Relaxed structures from a DFT study of Si on C's site near the interface of Al2O3 on 4H-SiC(0001)

They can include metastable forms and reference structures, such as a clean host or a free molecule. Learned potentials proposed many of the starting structures, and made any amorphous part.

A periodic cell (Al50C74H4O81Si76, charge -1, net moment 1 μB), relaxed in r2SCAN:
285
Lattice="11.0974 0 0 -0.4268 11.0892 0 0.2194 0.2714 24.2736" pbc="T T T"
C 8.166 0.763 0.129
C 4.277 4.32 0.095
C 6.535 6.632 0.112
C 5.645 9.608 0.145
C 2.544 10.477 0.149
C 10.31 3.044 0.242
C 7.306 3.705 0.221
C 0.441 8.158 0.23
C 0.038 0.065 0.293
C 5.176 1.458 0.311
C 8.692 8.878 0.261
C 2.194 2.317 0.363
C 1.272 5.184 0.41
C 9.463 5.94 0.442
Si 4.756 6.09 0.418
Si 3.869 9.09 0.381
C 3.426 7.302 0.465
Si 6.476 0.198 0.813
Si 8.593 2.476 0.802
Si 5.607 3.201 0.836
Si 6.886 8.387 0.751
Si 0.871 9.868 0.85
Si 3.477 1.027 0.93
Si 0.446 1.806 0.896
Si 7.726 5.414 0.887
Si 1.697 6.951 0.898
Si 8.989 10.652 0.86
Si 2.634 4.018 1.006
Si 9.908 7.664 1.006
Si 10.694 4.695 1.081
Si 4.721 6.21 2.622
C 6.464 0.248 2.737
C 8.59 2.482 2.744
C 6.938 8.453 2.701
C 3.827 9.26 2.7
C 3.44 1.058 2.794
C 0.464 1.762 2.79
C 5.609 3.168 2.759
C 7.783 5.424 2.792
C 1.638 6.957 2.815
C 0.897 9.904 2.758
C 9.023 10.65 2.763
C 2.565 3.953 2.86
C 10.719 4.701 2.911
C 9.836 7.684 2.86
Si 1.744 0.527 3.407
Si 9.859 1.268 3.403
Si 6.887 1.952 3.373
Si 3.898 2.759 3.438
Si 9.014 4.192 3.444
Si 8.124 7.181 3.417
Si 5.188 8.184 3.38
Si 2.195 8.682 3.385
Si 10.29 9.417 3.415
Si 7.33 10.143 3.375
Si 4.297 10.893 3.368
Si 0.885 3.449 3.473
Si 6.156 4.816 3.477
Si 2.815 5.685 3.51
Si -0.004 6.463 3.488
C 1.752 0.529 5.311
C 9.862 1.272 5.312
C 6.877 1.995 5.295
C 3.894 2.756 5.334
C 9.002 4.214 5.34
C 8.136 7.182 5.324
C 5.17 7.965 5.308
C 2.177 8.662 5.314
C 10.29 9.413 5.316
C 7.307 10.136 5.293
C 4.311 10.894 5.297
C 0.9 3.477 5.357
C 6.04 4.94 5.359
C 2.995 5.706 5.38
C 0.03 6.446 5.368
Si 6.446 0.272 5.92
Si 3.463 1.023 5.932
Si 0.472 1.751 5.949
Si 8.572 2.491 5.943
Si 4.743 6.213 5.907
Si 9.847 7.689 5.947
Si 6.868 8.425 5.945
Si 3.882 9.173 5.936
Si 0.905 9.891 5.936
Si 9.005 10.637 5.932
Si 5.609 3.225 5.956
Si 2.604 3.975 5.973
Si 10.711 4.713 5.966
Si 7.734 5.457 5.963
Si 1.737 6.953 5.976
C 6.442 0.273 7.821
C 3.461 1.025 7.828
C 0.478 1.755 7.84
C 8.57 2.497 7.84
C 5.608 3.241 7.843
C 7.741 5.47 7.845
C 4.747 6.209 7.824
C 9.859 7.693 7.832
C 6.871 8.421 7.842
C 3.883 9.164 7.844
C 0.905 9.889 7.833
C 9.004 10.64 7.826
C 2.613 3.977 7.857
C 10.717 4.716 7.853
C 1.752 6.939 7.863
Si 8.136 0.768 8.46
Si 5.173 1.515 8.45
Si 2.19 2.253 8.469
Si 10.283 2.982 8.458
Si 7.312 3.757 8.479
Si 4.328 4.48 8.457
Si 1.329 5.208 8.48
Si 9.442 5.972 8.472
Si 6.457 6.693 8.478
Si 3.465 7.437 8.472
Si 0.47 8.167 8.475
Si 8.575 8.917 8.468
Si 5.591 9.644 8.485
Si 2.606 10.396 8.472
Si 10.72 11.114 8.452
C 5.176 1.532 10.327
C 10.273 2.971 10.344
C 9.462 5.988 10.345
C 10.727 11.103 10.34
C 8.118 0.765 10.365
C 2.197 2.263 10.382
C 7.324 3.781 10.398
C 4.33 4.474 10.36
C 1.332 5.192 10.387
C 6.468 6.688 10.375
C 3.459 7.432 10.381
C 0.486 8.154 10.374
C 8.576 8.925 10.351
C 5.583 9.639 10.406
C 2.609 10.41 10.385
Si 0.475 1.746 10.927
Si 8.556 2.489 10.92
Si 5.623 3.251 10.944
Si 9.001 10.643 10.937
Si 6.404 0.279 11.012
Si 3.486 1.05 10.983
Si 2.625 3.987 10.964
Si 10.696 4.713 10.964
Si 4.764 6.204 10.973
Si 1.755 6.907 10.986
Si 9.864 7.709 10.987
Si 6.877 8.408 11.031
Si 3.873 9.154 10.994
Si 0.907 9.874 10.974
Si 7.792 5.526 11.06
H 0.505 1.693 12.403
O 10.6 4.659 12.55
H 4.725 6.175 12.467
O 6.183 0.336 12.648
O 8.438 2.44 12.584
O 5.614 3.181 12.621
O 2.773 4.002 12.647
O 9.774 7.885 12.643
O 6.93 8.274 12.633
O 0.894 9.69 12.628
O 9.103 10.734 12.576
O 3.625 1.146 12.663
O 8.024 5.683 12.695
O 1.847 6.864 12.654
O 3.73 9.258 12.66
Al 4.25 10.855 13.534
Al 4.017 2.901 13.576
Al 8.144 7.423 13.587
Al 9.352 4.119 13.668
Al 2.062 8.497 13.685
Al 10.205 9.442 13.705
Al 9.583 1.048 13.782
Al 6.914 2.356 13.769
Al 2.566 5.438 13.927
O 10.333 2.63 14.151
O 10.491 11.124 14.47
O 7.972 1.032 14.623
O 5.112 1.914 14.649
O 7.738 3.771 14.61
O 8.754 8.897 14.637
O 3.955 4.418 14.717
O 2.89 7.102 14.744
O 2.756 10.168 14.682
O 0.536 8.799 14.806
O 2.037 1.671 14.916
Al 1.111 11.037 14.922
O 1.281 4.567 14.961
Al 0.719 2.813 15.063
O 9.768 5.247 15.051
O 5.161 10.486 15.204
O 7.636 6.833 15.261
Al 7.934 5.144 15.743
Al 6.706 11.204 15.818
Al 0.147 5.52 15.962
Al 3.857 9.609 16.142
Al 8.203 8.411 16.246
Al 4.728 1.353 16.278
Al 4.447 4.408 16.406
Al 2.878 7.167 16.503
O 10.971 2.401 16.637
O 1.001 6.908 16.641
Al 0.43 8.649 16.627
O 0.647 10.648 16.68
O 6.225 4.38 16.768
O 4.58 7.973 16.774
O 6.387 1.394 16.898
O 7.45 10.043 16.892
O 2.374 8.877 16.986
O 3.992 2.792 17.063
O 9.773 8.504 17.18
O 3.547 11.071 17.199
O 8.88 5.087 17.317
O 3.253 5.539 17.269
Al 0.252 0.946 17.539
O 0.326 4.724 17.604
Al 6.839 2.939 17.718
Al 10.014 3.589 17.727
O 7.343 7.49 17.723
O 8.529 2.612 18.009
Al 1.922 10.448 18.046
Al 5.654 7.788 18.177
O 1.839 1.156 18.362
Al 1.849 5.186 18.383
Al 8.683 6.502 18.367
Al 3.239 2.213 18.542
O 9.712 11.248 18.563
O 0.668 9.088 18.701
Al 7.177 10.295 18.684
O 5.557 9.526 18.764
Al 9.954 9.095 19.024
O 10.563 2.698 19.241
O 2.329 3.611 19.19
O 4.629 1.39 19.324
Al 9.132 1.478 19.377
O 6.218 3.458 19.382
O 5.402 6.409 19.417
O 9.891 7.24 19.415
Al 4.384 10.691 19.445
O 7.401 0.798 19.483
O 8.245 9.302 19.622
O 1.646 6.38 19.704
O 2.671 10.323 19.682
O 8.183 5.518 19.756
Al 6.527 5.107 19.931
Al 1.737 8.213 19.865
Al 0.948 2.895 20.093
O 3.48 8.176 20.238
Al 5.848 2.059 20.505
Al 9.459 6.27 20.922
Al 4.439 6.937 20.894
O 1.415 1.436 21.008
O 10.282 9.718 20.963
O 9.558 1.176 21.185
O 0.666 4.196 21.214
O 4.727 10.682 21.185
Al 8.553 9.198 21.438
Al 11.095 0.321 21.494
O 4.325 2.63 21.541
Al 1.48 5.811 21.488
O 1.492 8.82 21.544
O 3.406 5.588 21.611
Al 3.055 9.722 21.577
O 8.326 7.409 21.661
O 5.748 7.84 21.699
O 7.148 2.316 21.808
O 6.476 5.135 21.752
O 11.007 6.813 21.753
O 9.241 4.666 22.024
O 7.274 10.322 21.954
Al 2.876 1.568 22.07
Al 8.206 0.903 22.386
Al 5.628 9.617 22.403
Al 7.644 3.936 22.529
Al 6.912 6.806 22.47
Al 3.883 4.098 22.575
Al 0.05 8.485 22.562
Al 10.827 4.185 22.766
O 3.964 9.029 22.881
O 2.616 11.112 22.87
O 0.31 0.388 23.141
O 9.41 9.122 23.121
O 2.508 2.893 23.157
O 1.209 5.258 23.251
H 5.372 1.717 23.49
H 9.749 6.27 23.63

A periodic cell (Al50C74H4O81Si76, charge +1, net moment 1 μB), relaxed in r2SCAN:
285
Lattice="11.0974 0 0 -0.4268 11.0892 0 0.2194 0.2714 24.2736" pbc="T T T"
C 8.234 0.78 0.122
C 4.347 4.316 0.072
C 6.604 6.652 0.101
C 0.121 0.095 0.247
C 10.375 3.09 0.203
C 7.372 3.729 0.175
C 0.55 8.185 0.195
C 5.69 9.636 0.246
C 5.233 1.476 0.321
Si 4.878 6.045 0.257
C 8.75 8.902 0.269
C 2.58 10.555 0.312
C 2.26 2.357 0.355
C 1.337 5.238 0.376
C 9.531 5.979 0.407
Si 3.963 9.085 0.731
Si 6.537 0.237 0.844
Si 8.655 2.509 0.774
Si 5.681 3.214 0.814
Si 6.941 8.416 0.794
Si 0.5 1.858 0.877
Si 7.803 5.433 0.851
C 3.68 7.175 0.904
Si 0.916 9.867 0.915
Si 9.023 10.668 0.882
Si 3.534 1.1 1.001
Si 2.679 4.062 0.979
Si 1.784 6.959 0.975
Si 9.983 7.687 0.992
Si 10.753 4.736 1.057
Si 4.568 6.407 2.527
C 8.614 2.531 2.715
C 5.621 3.241 2.725
C 7.779 5.484 2.748
C 6.962 8.498 2.721
C 3.849 9.327 2.745
C 6.49 0.313 2.752
C 3.467 1.124 2.835
C 0.488 1.803 2.768
C 2.579 4.01 2.838
C 9.858 7.728 2.843
C 0.91 9.945 2.787
C 9.055 10.692 2.76
C 10.726 4.749 2.888
C 1.629 7.003 2.855
Si 1.761 0.581 3.424
Si 9.879 1.32 3.399
Si 6.912 2.025 3.373
Si 3.909 2.826 3.448
Si 9.017 4.238 3.426
Si 6.124 4.913 3.36
Si 8.15 7.229 3.416
Si 2.193 8.724 3.442
Si 10.301 9.451 3.438
Si 7.352 10.201 3.394
Si 4.326 10.975 3.414
Si 0.892 3.494 3.464
Si -0.011 6.502 3.505
Si 5.235 8.259 3.451
Si 2.785 5.715 3.559
C 1.756 0.576 5.311
C 9.868 1.321 5.299
C 6.88 2.058 5.278
C 3.894 2.813 5.327
C 0.902 3.523 5.342
C 8.997 4.264 5.314
C 6.009 5.027 5.258
C 8.146 7.233 5.308
C 5.177 8.022 5.323
C 2.186 8.71 5.334
C 10.295 9.455 5.32
C 7.316 10.189 5.291
C 4.32 10.946 5.309
C 2.99 5.751 5.395
C 0.027 6.489 5.37
Si 6.456 0.333 5.925
Si 3.464 1.077 5.939
Si 8.576 2.543 5.937
Si 5.605 3.295 5.925
Si 7.724 5.511 5.929
Si 4.733 6.267 5.912
Si 9.015 10.687 5.938
Si 0.475 1.798 5.952
Si 2.6 4.017 5.987
Si 10.706 4.756 5.965
Si 1.729 6.996 5.995
Si 9.849 7.732 5.957
Si 6.885 8.476 5.955
Si 3.886 9.229 5.962
Si 0.905 9.941 5.952
C 6.445 0.322 7.808
C 3.459 1.07 7.819
C 0.477 1.796 7.831
C 8.569 2.541 7.822
C 5.608 3.298 7.809
C 10.71 4.753 7.839
C 7.727 5.508 7.809
C 4.744 6.251 7.807
C 9.855 7.731 7.827
C 6.873 8.464 7.831
C 3.883 9.207 7.844
C 0.903 9.931 7.831
C 9.005 10.683 7.819
C 2.607 4.017 7.855
C 1.745 6.978 7.863
Si 5.173 1.564 8.434
Si 8.139 0.813 8.452
Si 2.185 2.292 8.47
Si 10.28 3.02 8.452
Si 7.309 3.799 8.466
Si 4.324 4.522 8.453
Si 1.319 5.244 8.483
Si 9.432 6.006 8.46
Si 6.452 6.733 8.466
Si 3.461 7.475 8.47
Si 0.463 8.207 8.478
Si 8.574 8.957 8.464
Si 5.594 9.691 8.479
Si 2.604 10.439 8.472
Si 10.719 11.156 8.455
C 8.118 0.8 10.347
C 5.171 1.57 10.304
C 10.268 3.001 10.327
C 4.324 4.508 10.347
C 9.448 6.013 10.329
C 6.457 6.723 10.348
C 8.567 8.956 10.335
C 10.723 11.137 10.336
C 2.191 2.293 10.372
C 7.316 3.811 10.381
C 1.317 5.219 10.382
C 3.452 7.461 10.364
C 0.473 8.186 10.363
C 5.583 9.68 10.382
C 2.604 10.441 10.37
Si 0.468 1.78 10.924
Si 8.555 2.52 10.909
Si 5.615 3.283 10.937
Si 8.994 10.671 10.923
Si 6.404 0.32 10.989
Si 3.482 1.078 10.966
Si 2.618 4.016 10.956
Si 10.679 4.737 10.964
Si 7.773 5.557 11.044
Si 4.758 6.239 10.964
Si 1.743 6.937 10.972
Si 9.849 7.735 10.971
Si 6.866 8.441 11.013
Si 3.876 9.184 10.969
Si 0.902 9.904 10.971
H 0.492 1.736 12.4
O 10.559 4.645 12.546
H 4.727 6.208 12.455
O 6.193 0.396 12.628
O 3.623 1.154 12.642
O 8.449 2.451 12.572
O 5.6 3.186 12.607
O 2.767 4.008 12.634
O 1.814 6.88 12.628
O 9.737 7.891 12.621
O 6.896 8.302 12.611
O 3.769 9.273 12.619
O 0.893 9.711 12.615
O 9.074 10.733 12.557
O 7.968 5.717 12.671
Al 4.251 10.847 13.492
Al 4.01 2.875 13.563
Al 8.093 7.414 13.557
Al 6.89 2.308 13.735
Al 9.346 4.047 13.673
Al 2.005 8.461 13.669
Al 10.149 9.417 13.689
Al 9.57 1.018 13.783
Al 2.547 5.381 13.938
O 10.325 2.587 14.189
O 10.471 11.087 14.445
O 7.96 1.001 14.608
O 5.113 1.883 14.636
O 7.714 3.728 14.588
O 8.682 8.895 14.613
O 2.717 10.114 14.609
O 3.927 4.346 14.725
O 2.873 7.038 14.714
O 0.46 8.713 14.738
O 2.038 1.628 14.899
Al 1.096 11.007 14.862
O 1.258 4.503 14.966
O 9.736 5.193 15.05
Al 0.718 2.752 15.093
O 5.145 10.438 15.142
O 7.618 6.795 15.238
Al 7.924 5.1 15.708
Al 6.687 11.147 15.772
Al 0.113 5.445 15.96
Al 3.818 9.552 16.047
Al 8.151 8.355 16.209
Al 4.727 1.294 16.253
Al 4.426 4.321 16.408
Al 2.828 7.1 16.47
Al 0.362 8.565 16.541
O 0.95 6.838 16.604
O 0.611 10.582 16.61
O 11.009 2.313 16.693
O 6.206 4.332 16.757
O 4.527 7.955 16.78
O 2.288 8.803 16.807
O 6.39 1.333 16.899
O 7.369 9.98 16.886
O 4.005 2.698 17.109
O 9.713 8.454 17.128
O 3.502 11.014 17.088
O 3.242 5.47 17.233
O 8.838 4.974 17.315
Al 0.272 0.825 17.553
O 0.307 4.662 17.618
Al 6.867 2.906 17.672
O 7.296 7.4 17.694
Al 10.029 3.499 17.765
Al 1.931 10.277 17.89
O 8.536 2.529 18.077
Al 5.635 7.755 18.137
Al 8.622 6.402 18.33
O 1.867 0.923 18.433
Al 1.861 5.106 18.355
Al 3.233 2.045 18.555
O 9.676 11.176 18.553
O 0.567 9.063 18.674
Al 7.11 10.29 18.655
O 5.553 9.433 18.853
Al 9.87 9.036 18.955
O 2.333 3.49 19.157
O 10.585 2.64 19.32
O 6.164 3.418 19.34
O 9.838 7.173 19.341
O 2.84 9.606 19.293
O 4.573 1.156 19.439
Al 9.179 1.404 19.432
O 5.278 6.462 19.47
O 7.348 0.773 19.563
O 1.77 6.407 19.581
O 8.154 9.263 19.572
Al 4.312 10.458 19.565
O 8.09 5.509 19.762
Al 6.431 5.087 19.907
Al 1.668 8.329 19.897
Al 0.984 2.87 20.157
Al 5.97 1.973 20.411
Al 9.477 6.305 20.87
O 10.133 9.572 20.925
Al 4.326 6.872 20.978
O 1.535 1.397 21.051
O 9.671 0.983 21.201
O 0.752 4.266 21.189
O 2.883 7.845 21.204
O 4.427 10.331 21.321
Al 1.631 5.915 21.408
Al 8.439 9.2 21.376
Al -0.211 11.172 21.432
O 1.245 9.594 21.511
O 4.474 2.499 21.586
O 3.496 5.38 21.556
O 0.056 6.992 21.602
O 8.308 7.411 21.643
O 7.282 2.309 21.76
O 6.475 5.104 21.751
O 5.614 7.79 21.813
O 9.322 4.748 21.993
O 7.154 10.298 21.976
Al 2.999 1.499 22.103
Al 2.925 9.536 22.07
Al 8.283 0.857 22.365
Al 6.908 6.778 22.428
Al 7.729 3.939 22.465
Al 4.009 3.991 22.545
Al -0.017 8.601 22.487
Al 5.545 9.548 22.562
Al 10.921 4.266 22.727
O 0.336 0.345 23.146
O 9.374 9.15 23.123
O 2.703 11.124 23.111
O 2.604 2.872 23.151
O 1.252 5.383 23.218
O 3.917 8.935 23.324
H 5.413 1.718 23.501
H 9.806 6.314 23.594

A periodic cell (Al50C74H4O81Si76), relaxed in r2SCAN:
285
Lattice="11.0974 0 0 -0.4268 11.0892 0 0.2194 0.2714 24.2736" pbc="T T T"
C 8.216 0.781 0.123
C 4.34 4.31 0.07
C 6.6 6.649 0.101
C 10.376 3.085 0.205
C 7.369 3.73 0.178
C 0.556 8.197 0.207
C 5.696 9.634 0.246
C 0.089 0.075 0.289
C 5.227 1.474 0.325
Si 4.87 6.043 0.257
C 8.742 8.899 0.276
C 2.622 10.501 0.349
C 2.252 2.336 0.367
C 1.339 5.235 0.382
C 9.533 5.98 0.413
Si 3.962 9.101 0.717
Si 6.535 0.237 0.839
Si 8.653 2.504 0.77
Si 5.676 3.209 0.812
Si 6.945 8.418 0.793
Si 0.492 1.83 0.872
Si 7.803 5.434 0.851
C 3.677 7.179 0.903
Si 0.923 9.907 0.91
Si 9.036 10.68 0.867
Si 3.533 1.075 0.995
Si 2.672 4.047 0.98
Si 1.785 6.964 0.976
Si 9.987 7.697 0.992
Si 10.753 4.732 1.058
Si 4.57 6.407 2.527
C 8.614 2.529 2.717
C 5.62 3.239 2.727
C 6.96 8.497 2.726
C 6.488 0.311 2.755
C 3.467 1.121 2.838
C 0.485 1.799 2.773
C 2.576 4.005 2.841
C 7.779 5.484 2.751
C 9.859 7.729 2.847
C 3.859 9.323 2.76
C 0.914 9.943 2.799
C 9.046 10.691 2.766
C 10.727 4.748 2.891
C 1.632 7.002 2.861
Si 1.761 0.577 3.424
Si 9.878 1.313 3.396
Si 6.911 2.021 3.369
Si 3.907 2.82 3.443
Si 9.016 4.236 3.423
Si 6.12 4.913 3.354
Si 8.15 7.232 3.412
Si 2.198 8.729 3.439
Si 10.303 9.458 3.432
Si 7.355 10.2 3.389
Si 4.325 10.969 3.41
Si 0.89 3.489 3.462
Si -0.009 6.504 3.502
Si 5.233 8.257 3.451
Si 2.787 5.713 3.553
C 1.756 0.576 5.317
C 9.866 1.319 5.302
C 6.88 2.056 5.28
C 3.893 2.811 5.329
C 0.901 3.521 5.344
C 8.997 4.263 5.315
C 6.009 5.024 5.258
C 8.146 7.232 5.309
C 5.177 8.016 5.33
C 2.185 8.707 5.339
C 10.294 9.454 5.322
C 7.313 10.187 5.295
C 4.319 10.946 5.313
C 2.99 5.749 5.395
C 0.026 6.488 5.372
Si 6.455 0.329 5.922
Si 3.464 1.075 5.938
Si 0.473 1.796 5.95
Si 8.576 2.541 5.933
Si 5.605 3.293 5.921
Si 7.722 5.51 5.925
Si 4.733 6.266 5.909
Si 0.904 9.938 5.948
Si 9.012 10.684 5.935
Si 2.6 4.015 5.984
Si 10.706 4.755 5.961
Si 1.73 6.995 5.991
Si 9.849 7.732 5.953
Si 6.882 8.475 5.953
Si 3.886 9.226 5.958
C 6.444 0.321 7.81
C 3.458 1.069 7.822
C 0.475 1.795 7.833
C 8.568 2.54 7.824
C 5.607 3.296 7.811
C 10.709 4.752 7.84
C 7.726 5.507 7.81
C 4.743 6.248 7.81
C 9.854 7.73 7.828
C 6.872 8.463 7.833
C 3.883 9.206 7.846
C 0.902 9.929 7.833
C 9.004 10.682 7.821
C 2.606 4.015 7.856
C 1.745 6.976 7.864
Si 5.172 1.563 8.433
Si 10.279 3.019 8.45
Si 8.138 0.811 8.45
Si 2.184 2.29 8.469
Si 7.307 3.797 8.464
Si 4.323 4.521 8.451
Si 1.319 5.242 8.481
Si 9.431 6.005 8.457
Si 6.451 6.732 8.464
Si 3.46 7.474 8.468
Si 0.463 8.205 8.475
Si 8.573 8.956 8.463
Si 5.594 9.69 8.478
Si 2.603 10.437 8.47
Si 10.718 11.154 8.453
C 8.117 0.8 10.348
C 5.17 1.569 10.305
C 10.266 3 10.327
C 4.323 4.507 10.349
C 9.447 6.013 10.329
C 6.456 6.722 10.35
C 8.567 8.955 10.336
C 10.721 11.135 10.337
C 2.19 2.292 10.374
C 7.315 3.811 10.383
C 1.317 5.219 10.382
C 3.451 7.46 10.366
C 0.473 8.184 10.363
C 5.583 9.679 10.384
C 2.603 10.44 10.371
Si 0.467 1.778 10.923
Si 8.553 2.519 10.908
Si 5.613 3.282 10.937
Si 8.993 10.67 10.923
Si 6.404 0.32 10.989
Si 3.48 1.077 10.964
Si 2.617 4.016 10.956
Si 10.678 4.737 10.961
Si 7.773 5.555 11.043
Si 4.757 6.237 10.964
Si 1.742 6.936 10.972
Si 9.849 7.734 10.97
Si 6.866 8.44 11.014
Si 3.875 9.183 10.969
Si 0.901 9.902 10.969
H 0.49 1.735 12.399
O 10.559 4.644 12.543
H 4.726 6.207 12.455
O 6.193 0.399 12.629
O 3.621 1.154 12.641
O 8.446 2.453 12.572
O 5.597 3.186 12.61
O 2.766 4.009 12.635
O 1.813 6.881 12.63
O 9.738 7.89 12.622
O 6.898 8.3 12.612
O 3.769 9.272 12.62
O 0.889 9.707 12.614
O 9.072 10.734 12.558
O 7.971 5.714 12.672
Al 4.251 10.848 13.494
Al 4.003 2.872 13.565
Al 8.097 7.415 13.558
Al 6.889 2.308 13.734
Al 9.342 4.052 13.669
Al 2.004 8.464 13.671
Al 10.154 9.419 13.689
Al 9.569 1.021 13.781
Al 2.546 5.384 13.939
O 10.321 2.591 14.186
O 10.474 11.092 14.44
O 7.959 1.002 14.608
O 5.105 1.876 14.635
O 7.711 3.731 14.588
O 8.687 8.895 14.614
O 2.717 10.12 14.605
O 3.925 4.346 14.729
O 2.873 7.041 14.715
O 0.46 8.72 14.743
O 2.037 1.638 14.893
Al 1.097 11.014 14.868
O 1.255 4.509 14.963
O 9.736 5.198 15.042
Al 0.713 2.758 15.091
O 5.152 10.425 15.134
O 7.617 6.798 15.235
Al 7.925 5.104 15.711
Al 6.683 11.147 15.773
Al 0.11 5.452 15.959
Al 3.82 9.553 16.046
Al 8.155 8.361 16.214
Al 4.72 1.306 16.259
Al 4.422 4.329 16.413
Al 2.826 7.105 16.473
O 0.948 6.845 16.599
Al 0.363 8.573 16.552
O 0.609 10.593 16.611
O 11.007 2.319 16.688
O 6.205 4.334 16.759
O 4.526 7.953 16.781
O 2.289 8.81 16.799
O 6.386 1.339 16.892
O 7.375 9.985 16.884
O 4.002 2.707 17.115
O 9.715 8.459 17.132
O 3.498 11.02 17.071
O 3.237 5.475 17.233
O 8.85 4.992 17.308
Al 0.27 0.837 17.562
O 0.31 4.666 17.612
Al 6.855 2.905 17.681
O 7.301 7.403 17.69
Al 10.029 3.509 17.762
Al 1.933 10.283 17.892
O 8.531 2.547 18.07
Al 5.639 7.752 18.139
Al 8.632 6.415 18.336
O 1.87 0.93 18.428
Al 1.857 5.116 18.364
O 9.664 11.191 18.547
Al 3.232 2.054 18.567
O 0.574 9.07 18.668
Al 7.122 10.288 18.661
O 5.561 9.434 18.837
Al 9.879 9.048 18.972
O 2.328 3.498 19.157
O 10.586 2.647 19.307
O 6.158 3.417 19.343
O 9.848 7.183 19.347
O 2.851 9.613 19.28
O 4.576 1.155 19.425
Al 9.163 1.419 19.427
O 7.344 0.778 19.547
O 5.29 6.451 19.459
O 1.754 6.412 19.581
O 8.162 9.26 19.579
Al 4.324 10.456 19.565
O 8.105 5.502 19.755
Al 6.447 5.085 19.911
Al 1.673 8.355 19.925
Al 0.977 2.885 20.161
Al 5.947 1.976 20.426
Al 9.498 6.31 20.881
O 10.139 9.62 20.921
O 1.51 1.407 21.045
Al 4.35 6.855 20.981
O 9.635 1.033 21.194
O 0.745 4.28 21.186
O 2.918 7.829 21.183
O 4.456 10.321 21.307
Al 1.636 5.93 21.413
Al 8.455 9.199 21.394
O 3.501 5.367 21.55
O 1.279 9.534 21.488
Al 10.823 11.236 21.46
O 4.446 2.485 21.58
O 0.057 7.005 21.613
O 8.317 7.406 21.634
O 6.487 5.105 21.747
O 7.257 2.313 21.762
O 5.645 7.783 21.789
O 9.323 4.747 21.995
O 7.165 10.301 21.971
Al 2.964 1.477 22.123
Al 2.95 9.531 22.075
Al 8.265 0.864 22.38
Al 6.923 6.776 22.433
Al 7.728 3.938 22.472
Al 0.005 8.632 22.51
Al 3.988 3.974 22.55
Al 5.56 9.537 22.561
Al 10.923 4.268 22.735
O 0.341 0.298 23.139
O 9.373 9.129 23.121
O 2.736 11.105 23.094
O 2.585 2.864 23.154
O 1.258 5.383 23.218
O 3.956 8.903 23.301
H 5.408 1.712 23.505
H 9.811 6.319 23.599
